Simulation summary

low-density amorphous InGaZnO4 (5.53 g/cm³), O atom (bonded to 1 In, 1 Ga and 1 Zn; 2.98 Å from the defect) at an O vacancy (charge +2; the missing O was bonded to 3 Ga and 1 Zn; nearest metals Ga at 2.1 Å, Zn at 2.3 Å, Ga at 2.4 Å, Ga at 2.4 Å and Ga at 3.1 Å) by r2SCAN (remark: not checked against measurements; a learned potential made the glass; without the cell's charged background, about 0.2 eV higher per unit of positive charge; with the core hole its sign may differ) -> initial-state chemical shift of the O 1s binding energy from its mean in the defect-free film 0.02 eV, O 1s binding energy shift in the initial-state approximation, relative to the same atom without the defect 0.24 eV